Simulation summary

| formula | space group | case | method | remark | result |
|---|---|---|---|---|---|
| ZrTiSe2Te2 | Pm | sheet, 1 layer | r2SCAN meta-GGA | - | electron work function 5.13 eV |
| Mg5In2Ga | I4/mmm, tetragonal | - | PET-OMAD-S (machine-learned potential) | - | E_form -0.10 eV/atom |
| Sb4Te3 | R-3m, rhombohedral | Sb-site Ni (3-fold site), on 1 of 16 sublattice sites | HSE06 hybrid DFT | - | calculated highest occupied to lowest unoccupied eigenvalue gap 0.000 eV |
| Ca2Ir2InSn3 | Cm | (010) surface, 6.5 Å film | HSE12s | doubtful | electronic DOS in a window of about ±0.2 eV centered on the Fermi energy 0.575 states/eV per atom |
| Mg3Y2Cu2 | Cmmm, orthorhombic | - | r2SCAN meta-GGA | - | electronic DOS in a window of about ±0.4 eV centered on the Fermi energy 0.625 states/eV per atom |
| Ag2GaBS4 | I-4, tetragonal | - | PET-MAD-S 1.6 (machine-learned potential) | - | cell volume per atom 18.8 A^3/atom |
| Pd3NiSi4 | Pm, monoclinic | Si-site Ga (site 2 of 4), on 1 of 16 sublattice sites | r2SCAN+SOC | - | electronic DOS in a window of about ±0.4 eV centered on the Fermi energy 0.268 states/eV per atom |
| InCrO3 | Pnma | (100) surface, 10.7 Å film | optB88-vdW | not the ground state | magnetization M 0.60 μB/atom |
| Zr2TiSe3Te3 | Cm | - | r2SCAN+rVV10 | - | theoretical density 5.725 g cm⁻³; mean nearest-neighbor separation 2.696 Å; lattice constant a 14.63 Å; b lattice parameter 3.811 Å; cell parameter along the c axis 9.240 Å; ∠(a, c) of the conventional cell 106.9 degrees |
| MgPbBr4 | P2/m, monoclinic | 2D form, 2-layer-thick film | HSE06+D3 | - | CBM depth below vacuum 3.37 eV |
| BaGeOsO6 | P312, trigonal | (11-20) surface, 7.7 Å thick film | r2SCAN meta-GGA | - | calculated smallest direct gap 0.819 eV |
| InGaTe3 | Cc, monoclinic | (010) surface, 19.2 Å thick film | HSE06 hybrid DFT | - | calculated electronic band gap 1.64 eV |
| Rb2TiCl4Br2 | I4/mmm, tetragonal | - | r2SCAN meta-GGA | - | calculated largest spacing between adjacent energy levels near the Fermi level 2.041 eV; calculated highest occupied to lowest unoccupied eigenvalue gap 2.041 eV |
| Co5Ga3Sn2 | P21/m, monoclinic | neutral native Sn interstitial, supercell size: 40 atoms, reference: pure elements | HSE06 hybrid DFT | doubtful: it includes the strain energy of another functional's geometry | formation enthalpy 1.26 eV |
| TaSn3S8 | P2/m, monoclinic | - | r2SCAN+D3(BJ) | - | lattice constant a 6.402 Å; b lattice parameter 3.602 Å; cell parameter along the c axis 11.71 Å |
| La5Si2O12 | C2/m, monoclinic | - | r2SCAN meta-GGA | - | electronic DOS in a window of about ±0.4 eV centered on the Fermi energy 0.554 states/eV per atom |
| VTa2NbC4 | R3m, rhombohedral | neutral vanadium vacancy, 32 atoms per supercell | TM | - | electronic DOS in a window of about ±0.4 eV centered on the Fermi energy 0.344 states/eV per atom |
| MnCo | Pmma, orthorhombic | (100) surface, 5.8 Å thick film | r2SCAN meta-GGA | doubtful | γ_surf 1.17 J m⁻² |
| La2IrPt3Si4 | P-4m2, tetragonal | Pt-site Pd (4-fold site), on 1 of 12 sublattice sites | r2SCAN+rVV10 | - | electronic DOS in a window of about ±0.4 eV centered on the Fermi energy 0.453 states/eV per atom |
| ScAg2In4 | P4/mmm | Cd substituting for In, 1 in 16 | HSE06 hybrid DFT | - | electronic DOS in a window of about ±0.4 eV centered on the Fermi energy 0.320 states/eV per atom |
| TaWMoP3 | Pmm2 | - | r2SCAN meta-GGA | - | lattice constant a 3.220 Å; b lattice parameter 3.260 Å; cell parameter along the c axis 17.00 Å |
| Ta8Cr | I4/mmm, tetragonal | neutral Ta vacancy (8-fold site), 27-atom simulation cell, Ta-rich chemical potentials | DFT (PBEsol) | - | formation enthalpy 2.98 eV |
| LuAgTe2 | P-421m, tetragonal | (100) surface, 6.9 Å thick film | r2SCAN meta-GGA | - | CBM depth below vacuum 3.92 eV |
| K2Mo3As3 | P-6m2 | P substituting for As (site 1 of 2), 1 in 12 | r2SCAN meta-GGA | - | energy of substitution -0.12 eV |